ZrO2 (zirconium dioxide) [P21/c], monoclinic baddeleyite phase, a < b < c, β = 99°, [001] tension, all other stress components relaxed; r2SCAN meta-GGA; d(Zr–O) of the most stretched bond at tensile strain ε = 7.5%: 2.446 Å; d(Zr–O) of the most stretched bond at tensile strain ε = 8.1%: 2.496 Å